Computed values

We ran DFT-r2SCAN on a SnS-type single-layer SnGeSeTe (top sublayer Ge + Te, bottom sublayer Sn + Se) (nonpolar reference, fully relaxed) (remark: not checked against measurements) and found that its relative energy E_rel with the polar configuration as reference is 65.79 meV per 4-atom cell.

When a SnS-type single-layer PbSnSeTe (top sublayer Sn + Se, bottom sublayer Pb + Te) (diagonal polar variant, own equilibrium lattice constants) is calculated with DFT-r2SCAN (remark: not checked against measurements), the relative energy E_rel with the polar configuration as reference is 28.51 meV per 4-atom cell.